Crystal, Symmetry, Theory, ΔH_f [eV per atom]
Mn2VO4, #1, r2SCAN+U, -2.21